ScRu [Imma] by DFT-r2SCAN → average Bader charge of Sc 1.43 e, average Bader charge of Ru -1.43 e
C20H18S2 [Cmc21] by r²SCAN+rVV10 → average Bader charge of C -0.06 e, average Bader charge of H 0.06 e, average Bader charge of S 0.08 e
Mg5Rh6Si [Cmmm, No. 65] by DFT-r2SCAN → average Bader charge of Mg 1.59 e, average Bader charge of Rh -1.42 e, average Bader charge of Si 0.58 e
K2PtO2 [Cmc21, No. 36] by DFT-r2SCAN → average Bader charge of K 0.81 e, average Bader charge of Pt 0.62 e, average Bader charge of O -1.11 e
CuZnSe2 [R3m, No. 160] by DFT-r2SCAN → average Bader charge of Cu 0.51 e, average Bader charge of Zn 0.80 e, average Bader charge of Se -0.66 e
Ac2AgO4 [I4/mmm, No. 139] by DFT-r2SCAN → average Bader charge of Ag 0.81 e, average Bader charge of Ac 2.24 e, average Bader charge of O -1.32 e
Lu5GaS9 [P-1, No. 2] by DFT-r2SCAN → average Bader charge of Lu 2.00 e, average Bader charge of Ga 1.36 e, average Bader charge of S -1.26 e
LiBaUTe3 [Cmcm] by r²SCAN+rVV10 → average Bader charge of Li 0.87 e, average Bader charge of Ba 1.43 e, average Bader charge of U 1.69 e, average Bader charge of Te -1.33 e